DFT results

r2SCAN run on gallium nitride (GaN), Zn–In defect pair (Zn_{Ga}–In_{Ga}), charge -1 (remark: such values missed their lab check, which had only other elements) finished: initial-state contribution to the Ga 2p XPS binding-energy shift from the pristine crystal, averaged over 3 atoms 2.8 Å from the defect centre = -0.51 eV, initial-state contribution to the Ga 2p XPS binding-energy shift from the pristine crystal, averaged over 2 atoms 3.5 Å from the defect centre = -0.46 eV, initial-state ΔBE(Ga 2p) vs. defect-free crystal (single atom at r = 4.0 Å from defect center) = -0.47 eV, initial-state contribution to the Ga 2p XPS binding-energy shift from the pristine crystal, averaged over 2 atoms 4.2 Å from the defect centre = -0.45 eV, initial-state ΔBE(Ga 2p) vs. defect-free crystal (single atom at r = 4.5 Å from defect center) = -0.47 eV, initial-state ΔBE(Ga 2p) vs. defect-free crystal (single atom at r = 4.6 Å from defect center) = -0.46 eV
r2SCAN run on gallium arsenide (GaAs), O–Ga defect pair (O_{As}–Ga_{As}), charge -1 (remark: such values missed their lab check, which had only other elements; one k-point can split like atoms by about 0.3 eV) finished: initial-state ΔBE(Ga 2p) vs. defect-free crystal (single atom at r = 1.8 Å from defect center) = -0.46 eV, initial-state ΔBE(Ga 2p) vs. defect-free crystal (single atom at r = 2.2 Å from defect center) = -2.17 eV, initial-state contribution to the Ga 2p XPS binding-energy shift from the pristine crystal, averaged over 2 atoms 2.8 Å from the defect centre = 0.43 eV, initial-state contribution to the Ga 2p XPS binding-energy shift from the pristine crystal, averaged over 2 atoms 3.2 Å from the defect centre = -1.00 eV, initial-state ΔBE(Ga 2p) vs. defect-free crystal (single atom at r = 3.9 Å from defect center) = 0.49 eV, initial-state ΔBE(Ga 2p) vs. defect-free crystal (single atom at r = 4.4 Å from defect center) = -0.79 eV
r2SCAN run on monoclinic gallium(III) oxide, Zr–Al defect pair (Zr_{Ga}–Al_{Ga}), charge +1, on the Ga site with 6 O at 1.94 to 2.07 Å (remark: such values missed their lab check, which had only other elements) finished: initial-state ΔBE(Ga 2p) vs. defect-free crystal (single atom at r = 2.8 Å from defect center) = 0.42 eV, initial-state Ga 2p core-level binding-energy shift relative to the perfect crystal (single atom 3.0 Å from the defect center, lower value of the 2 inequivalent sites at that distance) = 0.43 eV, initial-state ΔEB(Ga 2p) w.r.t. perfect crystal (one atom at r = 3.0 Å from defect center, higher-valued of 2 site types at this r) = 0.51 eV, initial-state ΔBE(Ga 2p) vs. defect-free crystal (single atom at r = 4.1 Å from defect center) = 0.27 eV, initial-state ΔBE(Ga 2p) vs. defect-free crystal (single atom at r = 4.3 Å from defect center) = 0.47 eV, initial-state ΔBE(Ga 2p) vs. defect-free crystal (single atom at r = 4.5 Å from defect center) = 0.24 eV
r2SCAN run on gallium phosphide (GaP), S–N defect pair (S_{P}–N_{P}), charge +1 (remark: such values missed their lab check, which had only other elements; one k-point can split like atoms by about 0.3 eV) finished: initial-state ΔBE(Ga 2p) vs. defect-free crystal (single atom at r = 4.2 Å from defect center) = 0.80 eV, initial-state contribution to the P 2p XPS binding-energy shift from the pristine crystal, averaged over 3 atoms 5.0 Å from the defect centre = 0.20 eV